Computed values

initially clean monoclinic WO3(001) with 2.8 HCl per nm² adsorbed, lateral cell area of 1.08 nm² by r2SCAN+rVV10 (remark: from a provisional projection) -> mean H-O ICOHP for added H bonded to 1 O -8.88 eV, avg. H-O bond order from ICOBI, added H on 1 O 0.71